{"compound": "(110)-oriented cubic MgScZnIn surface", "space_group": "F4̄3m", "system": "t_film = 16.8 Å", "method": "LDA", "mean density of states in a window of roughly ±0.2 eV centred on E_F [states/eV per atom]": 0.441}
{"compound": "cubic Zn₂Si", "space_group": "Fm3̄m", "method": "PET-MAD-S 1.6 (machine-learned potential)", "V/N [Å³/atom]": 16.9}
{"compound": "monoclinic LiZnCl₃", "space_group": "C2/m", "system": "2D sheet, 1 monolayer", "method": "rVV10", "electron affinity χ [eV]": 3.56}
{"compound": "orthorhombic Fe₄CoNi₃B₄", "space_group": "Amm2", "system": "neutral point defect Ni_Fe (next to 4 B, 1 Co, 3 Fe and 7 Ni), 36-atom supercell, referenced to the pure elements", "method": "PET-OMat-S (machine-learned potential)", "E_form [eV]": 0.03}
{"compound": "(100)-oriented orthorhombic CsCu₅Se₃ surface", "space_group": "Pmma", "system": "t_film = 5.0 Å", "method": "r²SCAN", "γ_surf [J/m^2]": 0.44}
{"compound": "tetragonal Ti₂IrNiCu₂Al₂", "space_group": "P4̄m2", "system": "point defect Cd_Cu (site 1 of 2), 1 out of 8", "method": "HSE06", "remark": "doubtful: it includes the strain energy of another functional's geometry", "substitution energy [eV]": 1.28}
{"compound": "CdI2-type zirconium ditelluride", "method": "optB88-vdW", "mean density of states in a window of roughly ±0.4 eV centred on E_F [states/eV per atom]": 0.326}
{"compound": "cubic Ca₆SnSiNF", "space_group": "F4̄3m", "method": "PBEsol", "absorption edge at α = 10 μm⁻¹ [eV]": 0.938, "R(589 nm) [%]": 40.51, "real refractive index (589 nm)": 3.551, "imaginary part of the refractive index at 589 nm": 1.779, "real refractive index (193 nm)": 0.738, "imaginary part of the refractive index at 193 nm": 1.463}
{"compound": "AuCu2", "space_group": "I41/amd", "system": "(001) surface, 5.7 Å film", "method": "optB86b-vdW", "calculated VBM–CBM gap [eV]": 0.00}
{"compound": "monoclinic Rb₂SrSn₂Se₄", "space_group": "C2/m", "method": "HSE12s", "calculated min. direct gap [eV]": 1.206}
{"compound": "tetragonal Ba₄SbTe₂Cl", "space_group": "I4/mmm", "system": "point defect F_Cl, 1 out of 5", "method": "r²SCAN", "calculated maximum gap around the Fermi energy [eV]": 1.012, "calculated E_LUMO − E_HOMO [eV]": 1.012}
{"compound": "orthorhombic Y₃SbO₇", "space_group": "Cmcm", "method": "LDA", "calculated maximum gap around the Fermi energy [eV]": 2.948, "calculated E_LUMO − E_HOMO [eV]": 2.948}